Task: estimate the r²SCAN+rVV10 result for ZrCl4 adsorbed on α-cristobalite SiO2(101) with 4.9 F per nm² (coverage 0.61 per nm², intact).
Answer: d_min(Zr_ads-F_surf) 2.58 Å and largest change in Zr-Cl bond length on adsorption 0.034 Å